MACE-MPA-0+D3(BJ) (machine-learned potential) predicts that InGaSe2 (P-6m2) has a volume of 27.5 Å³ per atom.

Stillinger-Weber (force field) predicts that Hg2Cd2S3Se (P3m1) has a volume of 25.7 Å³ per atom.